r2SCAN+rVV10 predicts that a neutral S atom on Ge's site in Ge(110) surface covered with adsorbed hydrogen (1.36 nm² slab cell) (remark: this method missed its lab check) has an E(layer 4) − E(layer 6) of 0.00 eV and an E_seg, sixth layer → top layer, with the top-site H released as ½ H2 gas (negative = favourable) of -1.21 eV.